Calculated properties

With r2SCAN, we obtain for Fe2CuGa (space group P4/mmm) a color coordinate L* of 80, an a* coordinate in CIELAB color space of -2, a color parameter b* of 3 and a CIELAB chroma of 3. Calculations on BaAg2ScSe4 (space group I222) with r²SCAN+rVV10 yield an unscreened Drude plasma frequency ħω_p of 2.14 eV, a minimum Drude plasma frequency over polarization directions of 1.95 eV, a lowest plasmon frequency of 11.21 eV, a solar absorptivity of the opaque material of 76 %, a visible light transmission (VLT) through a 10 nm film of 81 % and a spectral width of the hyperbolic regime of 0.00 eV.